Simulation summary

[r2SCAN meta-GGA] CoMnO₄H in P2₁2₁2, no. 18: calculated density = 5.48 g cm⁻³, E_compound − E_competing phases = 38 meV atom⁻¹, crystal binding energy relative to isolated atoms = 4.63 eV/atom
[r2SCAN meta-GGA] ScRh₂Be in Fm3̄m, no. 225: calculated density = 7.90 g cm⁻³, E_compound − E_competing phases = 115 meV atom⁻¹, crystal binding energy relative to isolated atoms = 5.42 eV/atom, DOS at EF = 0.48 per eV per atom
[DFT (PBE)] NbB₄N₄ in P3m1, no. 156: calculated density = 4.89 g cm⁻³, E_compound − E_competing phases = 399 meV atom⁻¹, crystal binding energy relative to isolated atoms = 6.69 eV/atom, DOS at EF = 0.11 per eV per atom
[r2SCAN meta-GGA] NiMn₂Cr₂Se₆ in R3, no. 146: calculated density = 5.87 g cm⁻³, E_compound − E_competing phases = 56 meV atom⁻¹, crystal binding energy relative to isolated atoms = 3.77 eV/atom
[r2SCAN+rVV10] CsLiMn₂As₂ in P4/nmm, no. 129: calculated density = 4.81 g cm⁻³, crystal binding energy relative to isolated atoms = 3.25 eV/atom
[r2SCAN+rVV10] Sr₂CdBeTe₄ in I4̄2m, no. 121: calculated density = 5.76 g cm⁻³, crystal binding energy relative to isolated atoms = 3.52 eV/atom
[r2SCAN meta-GGA] TlIF₆ in R3, no. 146: calculated density = 5.13 g cm⁻³, E_compound − E_competing phases = 45 meV atom⁻¹, crystal binding energy relative to isolated atoms = 2.80 eV/atom
[r2SCAN meta-GGA] Li4BrCl3 in Pm-3m: calculated density = 2.51 g cm⁻³, E_compound − E_competing phases = 14 meV atom⁻¹, crystal binding energy relative to isolated atoms = 3.42 eV/atom
[r2SCAN+rVV10] InPO₄·H₂O in P1̄, no. 2: calculated density = 4.17 g cm⁻³, E_compound − E_competing phases = -8 meV atom⁻¹, crystal binding energy relative to isolated atoms = 4.70 eV/atom; vs expt.: density 4.088 g/cm³ (triclinic, calculated from X-ray cell)
[r2SCAN+U] KFePdF₆ in P4/nmm, no. 129: calculated density = 3.83 g cm⁻³, E_compound − E_competing phases = 12 meV atom⁻¹
[r2SCAN meta-GGA] triclinic copper tungstate: calculated density = 7.74 g cm⁻³, E_compound − E_competing phases = 2 meV atom⁻¹, crystal binding energy relative to isolated atoms = 5.67 eV/atom; vs expt.: density 7.79 g/cm³ (distorted wolframite, single crystal, X-ray density, X-ray diffraction)
[r2SCAN+D4] Bi2S3 in Pnma: calculated density = 7.12 g cm⁻³; vs expt.: density 6.78 g/cm³ (orthorhombic, 298 K)
[r2SCAN meta-GGA] Sc₂Zr₃Si₄ in P2₁/c, no. 14: calculated density = 4.63 g cm⁻³, E_compound − E_competing phases = 36 meV atom⁻¹, crystal binding energy relative to isolated atoms = 5.74 eV/atom, DOS at EF = 0.60 per eV per atom
[DFT (PBE)] CsHg₅Cl₁₁ in C2/m, no. 12: calculated density = 4.27 g cm⁻³, E_compound − E_competing phases = 2 meV atom⁻¹, crystal binding energy relative to isolated atoms = 1.86 eV/atom
[DFT (PBE)] K₄MnAsCl₃ in P4/nmm, no. 129: calculated density = 2.41 g cm⁻³, E_compound − E_competing phases = 13 meV atom⁻¹, crystal binding energy relative to isolated atoms = 3.07 eV/atom
[DFT (PBE)] V₅GaAl₂ in Pmm2, no. 25: calculated density = 5.58 g cm⁻³, E_compound − E_competing phases = 20 meV atom⁻¹, crystal binding energy relative to isolated atoms = 4.73 eV/atom, DOS at EF = 0.91 per eV per atom